Calculated properties

cubic La2N3 [I-43d, no. 220]; DFT (r2SCAN); total magnetic moment per atom: 0.00 μB/atom
triclinic PbP2O7 [P-1, no. 2]; r2SCAN+rVV10; ΔEf: -1.97 eV/atom
NiCu2Au5 [Pbam], (041) surface, no spin; DFT (r2SCAN); surface energy σ: 1.14 J/m^2
monoclinic GaIrTe4 [P2/m, no. 10]; r2SCAN+D4; G: 29 GPa; modulus of elasticity in tension: 74 GPa